Simulation summary

- BiGaNi2TiHf (space group Fdd2): HSE06 alloy formation enthalpy from the I-42d parent compounds Hf2Ni2GaBi and Ti2Ni2GaBi 9.639 meV per atom